Calculations on Al incorporated on the Pt sublattice (11-fold site) in Pt2Si (P31m) (site fraction 1/18) with PBEsol yield a DOS near EF (about ±0.4 eV) of 0.197 states/eV per atom. Calculations on BaCaCuO3 (P-1) with r²SCAN+SOC yield a DOS near EF (about ±0.4 eV) of 0.122 states/eV per atom. Calculations on Br incorporated on the S sublattice (site 3 of 3) in La3TiAlS7 (P63) (site fraction 1/14) with OFR2 yield a DOS near EF (about ±0.4 eV) of 0.160 states/eV per atom, a net magnetic moment of the simulation cell (spin only) of 4.999 μ_B and a largest local magnetic moment (spin contribution) of 1.423 μ_B. Calculations on a neutral native Cu interstitial in Mg4NiCu2 (R-3m) (28-atom supercell) with OFR2 yield a DOS near EF (about ±0.4 eV) of 0.381 states/eV per atom. With r²SCAN, we obtain for Zn incorporated on the In sublattice (6-fold site) in Ni3AgIn2 (P-6m2) (site fraction 1/12) a DOS near EF (about ±0.4 eV) of 0.745 states/eV per atom. Calculations on Ni17Si (Amm2) (closely spaced dopants) with EV93 yield a DOS near EF (about ±0.4 eV) of 1.454 states/eV per atom, a spin polarization near the Fermi level of -63.59 %, a net magnetic moment of the simulation cell (spin only) of 17.71 μ_B and a largest local magnetic moment (spin contribution) of 0.664 μ_B. With PBEsol, we obtain for Hf2Ti3N4 (P-3m1) a DOS near EF (about ±0.4 eV) of 0.495 states/eV per atom. Calculations on NiBi2O6 (Pnnm) with LDA yield a DOS near EF (about ±0.4 eV) of 0.303 states/eV per atom.